Computed values

Within TASK, an O vacancy near the interface of HfO2/SiO2 on Si(001) (model 2) (d = 4.6 Å on the amorphous HfO₂ side of interface 3 (second SiO₂/HfO₂ interface), coordinated by 3 Hf) (remark: one site in one model; one charge is only metastable; the glass itself may hold the carrier; not converged with the cell's size; a lower structure may be missing; the same calculation in HSE06 missed its lab check) is found to have a defect level (+2/+1) above EV of silicon of 1.73 eV.